DFT results

We ran r2SCAN on a tetragonal C4MoTa4(100) slab (#87) (d_slab = 3.5 Å) and found that its surface energy is 2.95 J/m².

When the (001) surface of Ir5Rh4 (Immm) (5.7 Å film) is calculated with rev-vdW-DF2 (remark: doubtful: it includes the strain energy of another functional's geometry), the surface energy is 3.26 J/m².

When a cubic AlCuNiZr(110) slab (#216) (d_slab = 4.3 Å) is calculated with HSE06 (remark: doubtful: it includes the strain energy of another functional's geometry), the surface energy is 1.80 J/m².

We ran HSE06 on a tetragonal LaPdSb2(100) slab (#129) (d_slab = 9.0 Å) (remark: doubtful: it includes the strain energy of another functional's geometry) and found that its surface energy is 0.85 J/m².